1. CsZnInBr4Cl2 (C2): LDA (remark: doubtful: it includes the strain energy of another functional's geometry) energy of mixing from CsZnInCl6 and CsZnInBr6 in the P312 structure -0.716 meV/atom
2. InZnCsBr5Cl (#1): revTPSS (remark: doubtful: it includes the strain energy of another functional's geometry) energy of mixing from CsZnInCl6 and CsZnInBr6 in the P312 structure 0.077 meV/atom